orthorhombic FeCo2B [Cmcm] by r2SCAN meta-GGA → bulk elastic modulus 226 GPa